With SCAN, we obtain for ZrTiPd [P4/nmm] a computed electronic band gap of 0.0 eV.
With rigid-ion Morse (force field), we obtain for Mg4GeSiO8 [P3m1] a softest optical mode frequency at q = 0 (negative if unstable) of 86.53 cm^-1.
With PET-OMat-S (machine-learned potential), we obtain for RuCu [P4mm] an atomic volume of 13 A^3/atom.
With WC, we obtain for CsCl-type VRu a density of states within about 0.2 eV of the Fermi energy of 1.624 states/eV per atom and an average band velocity magnitude at EF of 3.075 10⁵ m/s.